DFT results

F_O in low-density a-InGaZnO4 (5.53 g/cm³), at an O site originally bonded to Ga at 1.90 Å, In at 2.25 Å, In at 2.25 Å, In at 2.32 Å; DD-PBE0 (remark: a learned potential made the glass; not checked against measurements; one site in one model); reaction energy of filling the O vacancy (negative if favourable) (from ½F2, charge 0 when empty and +1 when filled, Fermi level at the conduction band minimum) -2.79 eV; reaction energy of filling the O vacancy (negative if favourable) (from ½F2, charge +2 when empty and +1 when filled, Fermi level at the conduction band minimum) -4.43 eV